Calculated properties

Task: estimate the LAK on r²SCAN geometries result for an In atom (with a share of the trapped electrons; neighbours O at 2.06, 2.14 and 2.16 Å; nearest metal Ga at 2.66 Å; 1.77 Å from the defect) at an O vacancy with one H 2.3 Å away (charge -1; as H on metal; the missing O was bonded to 1 In, 1 Ga and 1 Zn; the metals nearest to the vacant site are Ga at 1.6 Å, In at 1.8 Å, Zn at 2.6 Å, Zn at 2.9 Å and Ga at 3.4 Å) in amorphous In-Ga-Zn oxide (In:Ga:Zn = 2:1:1) (remark: such values missed their lab check, which had only other elements; a learned potential made the glass; metals trap two of the electrons, and in HSE06 such forms are almost never as stable as charge +1).
Answer: quadrupole coupling constant C_Q of ¹¹⁵In -194 MHz and EFG asymmetry parameter η 0.58

Q: What does LAK on r²SCAN geometries give for an In atom (bonded to 6 O at 2.07 to 2.43 Å) in amorphous In-Ga-Zn oxide (In:Ga:Zn = 2:3:1) (defect-free, quenched sample 6) (remark: such values missed their lab check, which had only other elements; a learned potential made the glass)?
A: The quadrupole coupling constant C_Q of ¹¹⁵In is -303 MHz.

Q: What does r²SCAN give for an In atom (bonded to 4 O; 3.82 Å from the defect) at an O vacancy (charge +2; the missing O was bonded to 1 In, 1 Ga and 1 Zn; nearest metals Zn at 2.7 Å, Zn at 2.7 Å, Ga at 2.8 Å, In at 3.1 Å and Ga at 3.6 Å) in amorphous In-Ga-Zn-O (In:Ga:Zn = 2:1:2) (remark: such values missed their lab check, which had only other elements; a learned potential made the glass; includes a lasting rearrangement of the glass; the sign means little, as η is near 1)?
A: The quadrupole coupling constant C_Q of ¹¹⁵In is 171 MHz and the EFG asymmetry parameter η is 0.94.

Task: estimate the r²SCAN with semicore states result for an In atom (bonded to 6 O at 2.07 to 2.41 Å) in amorphous In-Ga-Zn-O (In:Ga:Zn = 3:2:1) (pristine structure from quench run 8) (remark: such values missed their lab check, which had only other elements; a learned potential made the glass; the sign means little, as η is near 1).
Answer: quadrupole coupling constant C_Q of ¹¹⁵In 215 MHz

Q: What does r²SCAN give for an In atom (bonded to 5 O; 2.20 Å from the defect) at an O vacancy (charge +2; the missing O was bonded to 2 In and 2 Zn; nearest metals In at 2.2 Å, Zn at 2.2 Å, In at 2.4 Å, Zn at 2.5 Å and Zn at 3.2 Å) in a-InZnO (In:Zn = 1:5) (remark: such values missed their lab check, which had only other elements; a learned potential made the glass; the structure isn't a minimum in HSE06; the sign means little, as η is near 1)?
A: The quadrupole coupling constant C_Q of ¹¹⁵In is -218 MHz and the EFG asymmetry parameter η is 0.91.

Task: estimate the LAK on r²SCAN geometries result for an In atom (bonded to 6 O at 2.11 to 2.31 Å) in amorphous In-Ga-Zn-O (In:Ga:Zn = 2:1:3) (pristine structure from quench run 4) (remark: such values missed their lab check, which had only other elements; a learned potential made the glass).
Answer: quadrupole coupling constant C_Q of ¹¹⁵In 208 MHz

Task: estimate the r²SCAN result for an In atom (bonded to 6 O; 3.17 Å from the defect) at interstitial H (charge +1; as a hydroxyl; nearest metals Ga at 2.4 Å, In at 2.6 Å, In at 2.7 Å, In at 2.9 Å and In at 3.1 Å) in a-InGaO (In:Ga = 3:1) (remark: such values missed their lab check, which had only other elements; a learned potential made the glass).
Answer: quadrupole coupling constant C_Q of ¹¹⁵In 150 MHz and EFG asymmetry parameter η 0.34

Q: What does HSE06 on r²SCAN geometries give for an In atom (bonded to 5 O and 1 H; to 6 O without the defect; 2.02 Å from the defect) at an O vacancy holding one H (charge +1; as H on metal; the missing O was bonded to 3 In; nearest metals In at 2.0 Å, In at 2.3 Å, In at 3.4 Å, In at 3.6 Å and In at 3.8 Å) in amorphous In-Zn oxide (In:Zn = 2:1) (remark: such values missed their lab check, which had only other elements; a learned potential made the glass)?
A: The quadrupole coupling constant C_Q of ¹¹⁵In is -137 MHz.

Q: What does LAK on r²SCAN geometries give for an In atom (bonded to 6 O; 3.75 Å from the defect) at an O vacancy holding one H (charge +1; as H on metal; the missing O was bonded to 2 In and 2 Zn; nearest metals Zn at 1.9 Å, Zn at 1.9 Å, In at 2.1 Å, In at 2.5 Å and Zn at 3.7 Å) in amorphous In-Ga-Zn-O (In:Ga:Zn = 3:1:1) (remark: such values missed their lab check, which had only other elements; a learned potential made the glass; the sign means little, as η is near 1)?
A: The quadrupole coupling constant C_Q of ¹¹⁵In is 101 MHz.

Q: What does HSE06 on r²SCAN geometries give for an In atom (with a share of the trapped electrons; neighbours O at 2.12, 2.17, 2.29 and 2.48 Å; nearest metal Ga at 2.58 Å; 2.09 Å from the defect) at an O vacancy holding one H (charge -1; as H on metal; the missing O was bonded to 1 In and 2 Ga; nearest metals Ga at 1.8 Å, In at 2.1 Å, Ga at 2.1 Å, Ga at 3.4 Å and Ga at 3.6 Å) in a-InGaO (In:Ga = 1:5) (remark: such values missed their lab check, which had only other elements; a learned potential made the glass; metals trap two of the electrons, and in HSE06 such forms are almost never as stable as charge +1; the sign means little, as η is near 1)?
A: The quadrupole coupling constant C_Q of ¹¹⁵In is -320 MHz and the EFG asymmetry parameter η is 0.92.

Task: estimate the LAK on r²SCAN geometries result for an In atom (neighbours O at 2.10, 2.20, 2.23, 2.24 and 2.41 Å; H at 1.80 Å; nearest metal Zn at 3.09 Å; 1.8 Å from the defect) at an O vacancy with one H 3.4 Å away (charge -1; as H on metal; the missing O was bonded to 3 In and 1 Ga; the metals nearest to the vacant site are Ga at 1.5 Å, Zn at 1.9 Å, Ga at 2.2 Å, Zn at 3.2 Å and Ga at 3.3 Å) in amorphous InGaZnO4 (remark: such values missed their lab check, which had only other elements; a learned potential made the glass; metals trap two of the electrons, and in HSE06 such forms are almost never as stable as charge +1).
Answer: quadrupole coupling constant C_Q of ¹¹⁵In -291 MHz and EFG asymmetry parameter η 0.72

Q: What does HSE06 on r²SCAN geometries give for an In atom (bonded to 6 O; 3.62 Å from the defect) at an O vacancy with one H 2.1 Å away (charge -1; as H on metal; the missing O was bonded to 3 In; the metals nearest to the vacant site are In at 1.7 Å, In at 1.8 Å, In at 2.2 Å, In at 3.6 Å and In at 3.9 Å) in a-InZnO (In:Zn = 5:1) (remark: such values missed their lab check, which had only other elements; a learned potential made the glass; the structure isn't a minimum in HSE06; metals trap two of the electrons, and in HSE06 such forms are almost never as stable as charge +1; the sign means little, as η is near 1)?
A: The quadrupole coupling constant C_Q of ¹¹⁵In is -232 MHz.